HfTiO (No. 13) (periodic 2/2 multilayer) was studied in BEEF-vdW, where its heat of formation equals -1.73 eV per atom. CoRuNiAl (No. 129) (periodic 1/1 multilayer) was studied in SevenNet-0 (machine-learned potential), where its heat of formation equals -0.25 eV per atom. Within PET-MAD-S 1.6 (machine-learned potential), CaSn2S3 (P-3m1) is found to have a heat of formation of -1.08 eV per atom. Within HSE06, InGaAl2Sb2As2 (No. 3) (periodic 1/1 multilayer) (remark: doubtful: it includes the strain energy of another functional's geometry) is found to have a heat of formation of 0.00 eV per atom. TaCo (Pm-3m) was studied in PBEsol (remark: not the ground state), where its heat of formation equals -0.09 eV per atom. Within r2SCAN+rVV10, SnPtSSe3 (No. 8) (remark: doubtful: it includes the strain energy of another functional's geometry) is found to have a heat of formation of -0.49 eV per atom. PdRhAl4 (No. 129) (periodic 2/2 multilayer) was studied in MACE-MPA-0 (machine-learned potential), where its heat of formation equals -0.64 eV per atom. Within SevenNet-l3i5 (machine-learned potential), CdHgOTe (I212121) (1 + 1 superlattice) (remark: doubtful: it relaxed to a cell whose proportions differ from the given one's by over 8%) is found to have a heat of formation of -0.40 eV per atom. Within LAK, YAuCd (No. 123) (remark: doubtful: it includes the strain energy of another functional's geometry) is found to have a heat of formation of -0.51 eV per atom. Ti3Ge (No. 223) was studied in SCAN+rVV10 (remark: doubtful: it includes the strain energy of another functional's geometry), where its heat of formation equals -0.47 eV per atom. ZrNbFe (No. 59) (periodic 2/2 multilayer) was studied in MACE-MPA-0 (machine-learned potential), where its heat of formation equals -0.03 eV per atom. WPtPd (Imm2) was studied in MACE-MPA-0 (machine-learned potential), where its heat of formation equals -0.26 eV per atom.